gas-phase dissociation CF2=CFCH=CH2 → CF2CFCHCH + H, parent molecule: 1,1,2-trifluoro-1,3-butadiene / B2GP-PLYP-D3(BJ)//ωB97X-D3(BJ) (remark: not checked against measurements) / bond cleavage energy at 0 K: 4.81 eV
dissociation of PH2F into PHF and H in the gas phase / B2GP-PLYP-D3(BJ)//ωB97X-D3(BJ) (remark: not checked against measurements) / bond cleavage energy at 0 K: 3.22 eV